DFT results

Calculations on BaMn$_{2}$PbGe [Cmcm, no. 63] with DFT (PBEsol) (remark: not the ground state) yield a Voigt-Reuss-Hill Poisson ratio ν$_{VRH}$ of 0.257, a longitudinal wave speed c$_{L}$ in a polycrystal of 3.249 km/s, a S-wave velocity of the polycrystalline material of 1.857 km/s and a Debye characteristic temperature from elastic data of 214.4 K.
With SOGGA, we obtain for TaMo$_{2}$ [Fd$\bar{3}$m, no. 227] a Voigt-Reuss-Hill Poisson ratio ν$_{VRH}$ of 0.389, a longitudinal wave speed c$_{L}$ in a polycrystal of 5.205 km/s, a S-wave velocity of the polycrystalline material of 2.220 km/s and a Debye characteristic temperature from elastic data of 293.2 K.
Calculations on CoPt$_{7}$ [Fm$\bar{3}$m, no. 225] with DFT (PBEsol) yield a Voigt-Reuss-Hill Poisson ratio ν$_{VRH}$ of 0.354, a longitudinal wave speed c$_{L}$ in a polycrystal of 4.423 km/s, a S-wave velocity of the polycrystalline material of 2.102 km/s and a Debye characteristic temperature from elastic data of 288.1 K.
With DFT (PBEsol), we obtain for VWCuPt [Pmmm, no. 47] a Voigt-Reuss-Hill Poisson ratio ν$_{VRH}$ of 0.343, a longitudinal wave speed c$_{L}$ in a polycrystal of 5.000 km/s, a S-wave velocity of the polycrystalline material of 2.445 km/s and a Debye characteristic temperature from elastic data of 342.3 K.
Calculations on RuTi [R$\bar{3}$m, no. 166] with PET-OMAD-S (machine-learned potential) yield a Voigt-Reuss-Hill Poisson ratio ν$_{VRH}$ of 0.286, a longitudinal wave speed c$_{L}$ in a polycrystal of 6.260 km/s, a S-wave velocity of the polycrystalline material of 3.429 km/s and a Debye characteristic temperature from elastic data of 471.1 K.
Calculations on La$_{3}$SnO [Pm$\bar{3}$m, no. 221] with AM05 yield a Voigt-Reuss-Hill Poisson ratio ν$_{VRH}$ of 0.277, a longitudinal wave speed c$_{L}$ in a polycrystal of 4.184 km/s, a S-wave velocity of the polycrystalline material of 2.322 km/s and a Debye characteristic temperature from elastic data of 263.8 K.
With DFT (PBEsol), we obtain for WMoPt2 [Pmmm] a Voigt-Reuss-Hill Poisson ratio ν$_{VRH}$ of 0.280, a longitudinal wave speed c$_{L}$ in a polycrystal of 5.345 km/s, a S-wave velocity of the polycrystalline material of 2.953 km/s and a Debye characteristic temperature from elastic data of 397.2 K.
Calculations on ScNb$_{2}$Mo [Immm, no. 71] with DFT (PBEsol) yield a Voigt-Reuss-Hill Poisson ratio ν$_{VRH}$ of 0.336, a longitudinal wave speed c$_{L}$ in a polycrystal of 5.278 km/s, a S-wave velocity of the polycrystalline material of 2.624 km/s and a Debye characteristic temperature from elastic data of 335.7 K.